Calculated properties

According to r²SCAN+rVV10, CH$_2$ at an selenium site in freestanding monolayer 2H-WSe$_2$ (remark: a lower bound, as the guest's own compounds aren't counted; not checked against measurements) has a formation energy of the defect in its neutral state, W-rich, with C from graphite and H from H$_2$ gas of 0.93 eV and a formation energy of the defect in its neutral state, Se-rich, with C from graphite and H from H$_2$ gas of 1.74 eV.

According to PBEsol ΔSCF on HSE06 geometries, an O atom (bonded to 4 Al at 1.86 to 2.05 Å; 5.2 Å from the defect's centre; 5.2 Å into the amorphous Al2O3 from the interface) at an O vacancy (charge +2; 5.8 Å into the amorphous Al2O3 from the interface) in a stack of Al$_2$O$_3$ on the cation-terminated In$_{0.5}$Ga$_{0.5}$As(001) surface (remark: atoms' shifts narrowly missed their lab check; one small model of the interface; the alloy is an ordered stand-in; atoms move off their sites) has a ΔBE(O 1s) vs. the interior mean of defect-free amorphous Al$_2$O$_3$ of 1.42 eV, an initial-state contribution to the O 1s core-level shift relative to the mean line position inside defect-free amorphous Al$_2$O$_3$ of 1.77 eV and a final-state shift ΔE$_{FS}$(O 1s) vs. the mean line inside a-Al$_2$O$_3$ without the defect of -0.35 eV.

At the r²SCAN+rVV10//rev-vdW-DF2 level, the reaction SiBr* + H* → HBr* + Si* on Si-terminated TaSi2(10-12) (remark: not checked against measurements) shows a ΔE of reaction with adsorbates at infinite separation of 1.59 eV.

At the harmonic transition-state theory on RPBE//rev-vdW-DF2 level, the reaction Al(N(CH3)2)(Cp)* → Al(N(CH3)2)* + (Cp)* on Al/Ni-terminated NiAl(110) (remark: no saddle was found on the path) shows a log10 k$_{fwd}$ (s⁻¹) at 200 °C of 4.8, a log10 k$_{fwd}$ (s⁻¹) at 300 °C of 6.5, a log10 k$_{fwd}$ (s⁻¹) at 400 °C of 7.7 and a log10 of the backward rate constant in site⁻¹ s⁻¹ at 300 °C and unit coverages of 10.5.